Computed values

ScNbO4 (scandium orthoniobate) (P-4m2) by PBE => unit cell dimension a 3.516 Å, lattice parameter c 5.266 Å, density 5.149 g/cm3, avg. NN distance r_NN 2.015 Å, smallest first-neighbour distance of niobium 1.974 Å, longest Nb–neighbour distance in the first coordination sphere 1.974 Å
Co3Pt2Ni3 (P4mm) by LDA => unit cell dimension a 3.563 Å, lattice parameter c 7.141 Å, density 13.61 g/cm3, avg. NN distance r_NN 2.508 Å
hexagonal iron monogermanide, spins ferromagnetic by PBEsol => unit cell dimension a 4.896 Å, lattice parameter c 3.987 Å, density 7.732 g/cm3, avg. NN distance r_NN 2.444 Å; vs observed: FeGe (hexagonal, P6/mmm): a = 4.997 Å
SnSi4C5 (P3m1), +1% biaxial strain in the (11-20) plane by PBE => unit cell dimension a 3.214 Å, lattice parameter c 13.27 Å, density 4.098 g/cm3, avg. NN distance r_NN 1.922 Å, smallest first-neighbour distance of tin 2.077 Å, longest Sn–neighbour distance in the first coordination sphere 2.238 Å